[PET-OMAD-S (machine-learned potential)] Mg5SeTe4 (I-4m2): volume per atom = 31.8 A^3/atom
[DFT (r2SCAN)] CoB (Pnma, no. 62), +3% shear, axes [001] and [010]: DOS within ~0.2 eV of EF = 0.198 states/eV per atom, E_strained − E_unstrained = 4.837 meV atom⁻¹, shear stress = 6.801 GPa
[r²SCAN+D4] BeZn2CdSe4 (P-42m): formation enthalpy = -0.81 eV/atom
[DFT (PBEsol)] Ta2Nb3TiC6 (P3m1, no. 156): formation enthalpy = -0.71 eV/atom